HSEsol run on ScAg5 (space group C2/m), +2% biaxial strain in the (010) plane finished: calculated band-gap energy = 0.00 eV
r2SCAN+D3(BJ) run on H2GaCl5 (space group P1, triclinic) finished: calculated band-gap energy = 4.93 eV
r²SCAN run on Au6LuY (space group Pmm2, orthorhombic), uniaxially strained by +1.5% along [001] finished: calculated band-gap energy = 0.00 eV
WC run on WNbTe4, two-dimensional crystal, uniaxially strained in-plane by +0.5%, normal to a shortest lattice vector finished: calculated band-gap energy = 0.00 eV
LAK run on Zn2SeO (space group P-4m2, tetragonal) finished: calculated band-gap energy = 1.12 eV
r²SCAN run on Lu8Fe2InGa5 (space group I4/mmm) finished: calculated band-gap energy = 0.00 eV
B3LYP run on In2AuAsS2 (space group I-4m2, tetragonal), fixed AgIn2AsS2 cell finished: calculated band-gap energy = 0.27 eV
LAK run on IrLaSbO6 (space group P312, trigonal), fixed LaTaSbO6 cell finished: calculated band-gap energy = 0.00 eV
r2SCANh run on RbCrVCl6 (space group P-31c), +1.5% biaxial strain in the (0001) plane finished: calculated band-gap energy = 1.59 eV
HSE run on Sn2Se3Te (space group P3m1, trigonal) finished: calculated band-gap energy = 0.00 eV
sX-LDA run on HI3 (space group P21/m, monoclinic), at 3 GPa finished: calculated band-gap energy = 0.74 eV
MS-B86bl run on chalcopyrite CdSnP2 (space group I-42d) finished: calculated band-gap energy = 0.71 eV [experimental value: band gap 1.17 eV (chalcopyrite)]
DD-r2SCANH run on cyclohexasulfur (sulfur), under biaxial strain of -1.5% in the (11-20) plane finished: calculated band-gap energy = 3.97 eV [experimental value: unstrained S (native sulfur, Fddd): band gap 2.6 eV (approximate)]
GW (G0W0 from r2SCAN) run on MnC18N5H16O4 (space group P-1), +1.5% uniaxial strain along [001] finished: calculated band-gap energy = 3.37 eV
HSE03 run on Ag2CaS2 (space group P-3m1, trigonal), at 20 GPa finished: calculated band-gap energy = 1.99 eV
SCAN+rVV10 run on Hf2Zr2C3N (space group R-3m, rhombohedral), fixed Zr2Ti2C3N cell finished: calculated band-gap energy = 0.00 eV